Calculated properties

Calculations on a neutral missing tin atom in NiAs-type PtSn (P63/mmc, #194) with r2SCAN with the RPA's correction yield a RPA-corrected E_f(V_Sn) of 2.98 eV.